Calculated properties

We ran r2SCAN+SOC on Ir₄YCa (F-43m) and found that its density of states within about 0.4 eV of the Fermi level is 0.780 states/eV per atom.
When Ca₃LaSrBa (I4/mmm) is calculated with AM05, the density of states within about 0.4 eV of the Fermi level is 1.597 states/eV per atom.
We ran DFT-LDA on BaTeSeS (Pmm2) and found that its density of states within about 0.4 eV of the Fermi level is 0.226 states/eV per atom.
We ran r2SCAN meta-GGA on ScYCa₄Se₆ (C2/m) and found that its density of states within about 0.4 eV of the Fermi level is 0.380 states/eV per atom, its highest zone-centre vibration of the computed cell is 230.2 cm⁻¹ and its energy of mixing from Ca2ScSe3 and Ca2YSe3 in the Immm structure is 0.529 meV/atom.
When BiSn₃Cd₂Au₄Sb₂ (I-42m) is calculated with r2SCAN+SOC (remark: doubtful), the density of states within about 0.4 eV of the Fermi level is 0.355 states/eV per atom.
When Ba2GaTe4 (P21/m) is calculated with DFT-LDA, the density of states within about 0.4 eV of the Fermi level is 0.103 states/eV per atom.
We ran rVV10 on Ca3La3AlGa2Si3 (C2) and found that its density of states within about 0.4 eV of the Fermi level is 0.579 states/eV per atom.
When fluorite-type cobalt disilicide (Fm-3m) is calculated with HSE06 hybrid DFT, the density of states within about 0.4 eV of the Fermi level is 0.218 states/eV per atom.
We ran r2SCAN meta-GGA on tungsten trisulfide (WS₃) (Imma) and found that its density of states within about 0.4 eV of the Fermi level is 0.493 states/eV per atom and its highest zone-centre vibration of the computed cell is 494.3 cm⁻¹.
We ran DFT (PBEsol) on PtNi₅B₆ (Cm) and found that its density of states within about 0.4 eV of the Fermi level is 0.312 states/eV per atom, its shear modulus (Hill average) is 78.40 GPa, its Young's modulus (Hill average) is 209.2 GPa, its highest zone-centre vibration of the computed cell is 785.9 cm⁻¹, its energy of mixing from PtB and NiB in the R-3m structure is -5.900 meV/atom and its Poisson's ratio (Hill average) is 0.334.
When GaZnLa (Imm2) is calculated with DFT-LDA, the density of states within about 0.4 eV of the Fermi level is 0.571 states/eV per atom.
When Ni4NbWAl6 (C2/m) (on the lattice of Ti4NbWAl6) is calculated with HSE06 hybrid DFT, the density of states within about 0.4 eV of the Fermi level is 0.392 states/eV per atom.
We ran r2SCAN meta-GGA on AlNiPtCo₂Si (I2₁2₁2₁) and found that its density of states within about 0.4 eV of the Fermi level is 0.836 states/eV per atom.
When Ru₂NbTi (C2/m) is calculated with BLYP, the density of states within about 0.4 eV of the Fermi level is 1.201 states/eV per atom.
When Zn₂La (P6/mmm) is calculated with r2SCAN meta-GGA, the density of states within about 0.4 eV of the Fermi level is 0.867 states/eV per atom and the highest zone-centre vibration of the computed cell is 170.3 cm⁻¹.
When SrAgI6 (P-1) is calculated with SOGGA, the density of states within about 0.4 eV of the Fermi level is 0.370 states/eV per atom.
We ran DFT-LDA on PdNb₄ (Fmmm) and found that its density of states within about 0.4 eV of the Fermi level is 0.998 states/eV per atom.
When pyrite-type silicon diphosphide is calculated with r2SCAN-L, the density of states within about 0.4 eV of the Fermi level is 0.112 states/eV per atom.
We ran MS-B86bl on Co₂VNbTi₈ (I4/mmm) and found that its density of states within about 0.4 eV of the Fermi level is 1.502 states/eV per atom.
When MoTa₄Hf (P-1) is calculated with DFT (PBEsol), the density of states within about 0.4 eV of the Fermi level is 1.182 states/eV per atom and the highest zone-centre vibration of the computed cell is 215.2 cm⁻¹.
When ordered V₃Sn₀.₅Ge₀.₅ (Pm-3) is calculated with AM05, the density of states within about 0.4 eV of the Fermi level is 1.300 states/eV per atom and the energy of mixing from V3Sn and V3Ge in the Pm-3n structure is 15.35 meV/atom.
When SnZnBa (Cmcm) is calculated with HISS, the density of states within about 0.4 eV of the Fermi level is 0.178 states/eV per atom.
When tin (Sn) (Cmcm) is calculated with optB88-vdW, the density of states within about 0.4 eV of the Fermi level is 0.101 states/eV per atom.
We ran LDA (VWN) on AgAlTi₂ (P4/mmm) and found that its density of states within about 0.4 eV of the Fermi level is 1.164 states/eV per atom.
We ran HSE06 hybrid DFT on HfPdAuIn (Imm2) and found that its density of states within about 0.4 eV of the Fermi level is 0.332 states/eV per atom.
When In₅Ga₂As₃Bi₄ (R3m) is calculated with DFT (PBEsol), the density of states within about 0.4 eV of the Fermi level is 0.146 states/eV per atom, the shear modulus (Hill average) is 17.69 GPa, the Young's modulus (Hill average) is 46.71 GPa, the elastic constant C11 is 68.23 GPa, the elastic constant C12 is 31.52 GPa and the elastic constant C13 is 28.03 GPa.
We ran revTPSS on RhIr₃Mo₄ (I4/mmm) and found that its density of states within about 0.4 eV of the Fermi level is 0.613 states/eV per atom.
We ran HSE06 hybrid DFT on LaZnHfAs3 (P21/m) and found that its density of states within about 0.4 eV of the Fermi level is 0.089 states/eV per atom.
We ran DFT (PBEsol) on iron mononitride (FeN) (I4/mmm) and found that its density of states within about 0.4 eV of the Fermi level is 1.137 states/eV per atom, its highest zone-centre vibration of the computed cell is 413.5 cm⁻¹ and its largest spin moment on one atom is 1.949 μB.
We ran r2SCAN meta-GGA on ordered Ba₂Sb₀.₇₅As₀.₂₅ (Amm2) and found that its density of states within about 0.4 eV of the Fermi level is 0.552 states/eV per atom, its highest zone-centre vibration of the computed cell is 114.6 cm⁻¹ and its energy of mixing from Ba2As and Ba2Sb in the I4/mmm structure is 7.316 meV/atom.
We ran WC on PdNiRh₄La₂B₂ (I4/mmm) and found that its density of states within about 0.4 eV of the Fermi level is 0.242 states/eV per atom.
When AuAg₃Ca₄Sb₄ (Imm2) is calculated with DFT-LDA, the density of states within about 0.4 eV of the Fermi level is 0.126 states/eV per atom.